First-principles data

A Na dopant on a Ta site in rhombohedral Ba2BiTaO6 (1 out of 4) was studied in DFT-LDA (remark: doubtful: it includes the strain energy of another functional's geometry), where its substitution energy E_sub equals 9.76 eV.
In substituting for Mg in MgLaY (space group I4mm) (1 in 9) was studied in DFT (PBEsol), where its substitution energy E_sub equals -0.95 eV.
Within r2SCAN+D3(BJ), an Al dopant on a Sn site in Ba3Rh4Sn4 (space group I-42m) (1 out of 12) is found to have a substitution energy E_sub of 0.41 eV.
Within PET-OMat-S (machine-learned potential), a Zn dopant on a Mg site in MgLaNi4 (space group F-43m) (1 out of 4) is found to have a substitution energy E_sub of 0.11 eV.
A Mo dopant on a Ta site in TaCo7 (space group Fm-3m) (1 out of 4) was studied in BEEF-vdW (remark: doubtful: it includes the strain energy of another functional's geometry), where its substitution energy E_sub equals 0.74 eV.
A Se dopant on a S site (site 1 of 4) in ordered In0.75Ga0.25S (space group P2/m) (1 out of 16) was studied in vdW-DF-C09 (remark: doubtful: it includes the strain energy of another functional's geometry), where its substitution energy E_sub equals 0.36 eV.
A Fe dopant on a Cu site in RhCuSe4 (space group P2/m) (1 out of 4) was studied in PET-OMat-S (machine-learned potential) (remark: doubtful: this method may have relaxed the cell to another structure than the given one), where its substitution energy E_sub equals 0.26 eV.
A Sb dopant on a Sn site (6-fold site) in CuMn2Sn2 (space group P2/c) (1 out of 12) was studied in hybrid DFT (HSE06) (remark: doubtful: it includes the strain energy of another functional's geometry), where its substitution energy E_sub equals -0.16 eV.
Within DFT-LDA, a Sr dopant on a Sc site (site 1 of 2) in cubic Sc2O3 (1 out of 16) (remark: doubtful: it includes the strain energy of another functional's geometry) is found to have a substitution energy E_sub of 5.06 eV.
Within DFT (r2SCAN), a Mg dopant on a Sc site (11-fold site) in Sc6WSb2 (space group P31m) (1 out of 18) (remark: doubtful) is found to have a substitution energy E_sub of 1.03 eV.
Within TM, a Bi dopant on a Hf site in orthorhombic SrHfO3 (space group Pnma) (1 out of 8) (remark: doubtful: it includes the strain energy of another functional's geometry) is found to have a substitution energy E_sub of 8.54 eV.
Se substituting for Sb (site 3 of 4) in Ga8As3Sb5 (space group Amm2) (1 in 10) was studied in PET-OMat-S+D3(BJ) (machine-learned potential), where its substitution energy E_sub equals -0.50 eV.
Within DFT (r2SCAN), a Te dopant on a Sb site in ordered InP0.75Sb0.25 (space group Amm2) (1 out of 4) is found to have a substitution energy E_sub of 0.22 eV.
Nb substituting for Sn in Sr2SnO4 (space group Cmce) (1 in 4) was studied in r2SCAN+D3(BJ)-ATM (remark: doubtful: it includes the strain energy of another functional's geometry), where its substitution energy E_sub equals -2.37 eV.
Within PET-MAD-S 1.6 (machine-learned potential), a Ge dopant on an In site in CuIn (space group P6_3/mmc) (1 out of 12) is found to have a substitution energy E_sub of 0.41 eV.
Se substituting for Zn in spinel ZnGa2O4 (space group Fd-3m) (1 in 4) was studied in vdW-DF-C09 (remark: doubtful: it includes the strain energy of another functional's geometry), where its substitution energy E_sub equals 5.15 eV.
Within DFT (r2SCAN), Ni substituting for Pt in LaPtCu4 (space group P-6m2) (1 in 6) is found to have a substitution energy E_sub of 1.28 eV.
A Br dopant on a Se site (site 5 of 5) in Hg6SSe5 (space group P1) (1 out of 10) was studied in DFT (r2SCAN), where its substitution energy E_sub equals -0.19 eV.
A Br dopant on a Se site (5-fold site) in BaBiSe3 (space group P-1) (1 out of 18) was studied in hybrid DFT (HSE06) (remark: doubtful), where its substitution energy E_sub equals -0.11 eV.
A S dopant on a Bi site in SrZnBiF (space group P4/nmm) (1 out of 8) was studied in hybrid DFT (HSE06) (remark: doubtful), where its substitution energy E_sub equals -0.57 eV.
A W dopant on a Mo site (site 2 of 3) in TiNbMo6 (space group P4/mmm) (1 out of 24) was studied in DFT (r2SCAN), where its substitution energy E_sub equals -0.08 eV.
A Fe dopant on an Ir site in MnIrCoGe (space group F-43m) (1 out of 8) was studied in GAM (remark: doubtful: it includes the strain energy of another functional's geometry), where its substitution energy E_sub equals 0.85 eV.
Within MACE-MPA-0 (machine-learned potential), Au substituting for Si (site 3 of 3) in Mg9Si5 (space group P63/m) (1 in 10) is found to have a substitution energy E_sub of -1.29 eV.
A Ta dopant on a Sc site (next to 3 C) in Sc8C3O (space group R-3m) (1 out of 16) was studied in DFT (PBEsol), where its substitution energy E_sub equals -0.10 eV.